Computed values

Formula  Space group  System  Method  Remark  Result
Ba4Bi2O  I4mm  Lu on Ba's site  a hydrogen-like model (on r2SCAN+rVV10's band mass)  a hydrogen-like estimate  EC − ED (HSE06) 0.01 eV; depth of the deepest CTL from the closest band edge (HSE06 hybrid functional) 0.01 eV
BaGeTeO6  P312  -  r2SCAN+rVV10  -  cell volume per atom 14.5 A^3/atom
Zr3TiO8  I-42m  point defect Mg_{Zr}  the study of a defect (r2SCAN, against HSE06's band edges, with one trapped carrier's self-interaction removed)  -  E_form (mid-gap Fermi level, growth conditions favoring the defect) 0.46 eV
ThGe  Fm-3m  -  DFT-PBEsol  -  net magnetization 0.00 Bohr magnetons per atom